Calculated properties

N-doped amorphous In-Zn-O (one N_O, In:Zn = 1:5), on the site of a host O formerly bound to Zn (1.96 Å), Zn (1.99 Å), Zn (2.01 Å) and Zn (2.09 Å) / DFT-r2SCAN (remark: a learned potential made the glass; not checked against measurements, and a related check on crystals missed; a single hole may be bound too weakly; one site in one model) / donor ionization energy (1+/0): 0.39 eV / (0/1-) defect level below the bottom of the conduction band: 0.26 eV / (1+/0) defect level above the top of the valence band: 0.60 eV / acceptor ionization energy (0/1-): 0.74 eV
V_O in amorphous In-Ga-Zn-O (In:Ga:Zn = 3:2:1 at. ratio), 174-atom supercell, sample 3 / HISS (remark: a learned potential made the glass; not checked against measurements) / +2/0 transition level depth below the conduction band edge, from the global-minimum site of each charge state: -0.06 eV
H at an interstitial site in amorphous In-Zn oxide (In:Zn = 1:2 at. ratio), 156-atom supercell, sample 6 / DFT-r2SCAN (remark: a learned potential made the glass; not checked against measurements; the RPA puts such levels lower in energy; the trap may ionise in a larger cell) / +1/-1 transition level depth below the conduction band edge, from the global-minimum site of each charge state: -1.05 eV
V_O in amorphous In-Ga-Zn-O (In:Ga:Zn = 2:3:1 at. ratio), 174-atom supercell, sample 7 / HISS (remark: a learned potential made the glass; not checked against measurements) / +2/0 transition level depth below the conduction band edge, from the global-minimum site of each charge state: -0.01 eV